DFT results

## CeRhGe (Pnma, No. 62)
r²SCAN results
shortest Rh–Ge bond length: 2.51 angstrom
shortest Ce–Rh bond length: 2.99 angstrom

## Sc₁₁Pt₄Ga₉ (Cmmm, No. 65)
r²SCAN results
shortest Sc–Pt bond length: 2.63 angstrom
nearest-neighbour spacing d(Ga–Ga): 2.76 angstrom
shortest Pt–Ga bond length: 2.78 angstrom
shortest Sc–Ga bond length: 2.89 angstrom